DFT results

Q: What does r2SCAN+rVV10 give for MoHf4N4 (I4/m)?
A: The net magnetic moment is 0.0 μB per atom.

Q: What does r2SCAN+rVV10 give for ordered BeGe0.5Si0.5N2 (I-4)?
A: The net magnetic moment is 0.0 μB per atom.

Task: estimate the r2SCAN result for B19′ CuZr martensite.
Answer: net magnetic moment 0.0 μB per atom

Q: What does optB86b-vdW give for SnS3 (P21/m)?
A: The net magnetic moment is 0.0 μB per atom.

Q: What does r2SCAN+rVV10 give for MgBi2Ba3O9 (P-3m1)?
A: The net magnetic moment is 0.0 μB per atom.

Q: What does r2SCAN+rVV10 give for Pd13Sn2 (P-1)?
A: The net magnetic moment is 0.0 μB per atom.

Q: What does r2SCAN give for CeNiIn (P-62m) (remark: the magnetic order is undecided)?
A: The net magnetic moment is 0.2 μB per atom.

Task: estimate the r2SCAN+rVV10 result for Y2Te2Se (R-3m).
Answer: net magnetic moment 0.0 μB per atom

Task: estimate the r2SCAN result for Y5HfN6 (C2/m).
Answer: net magnetic moment 0.0 μB per atom

Task: estimate the r2SCAN+D4 result for CdC2N2H10Cl4 (P21/c).
Answer: net magnetic moment 0.0 μB per atom

Task: estimate the r2SCAN result for Ti3PdO (Cmcm).
Answer: net magnetic moment 0.0 μB per atom

Q: What does r2SCAN give for Sn4RbO8 (I4/m)?
A: The net magnetic moment is 0.0 μB per atom.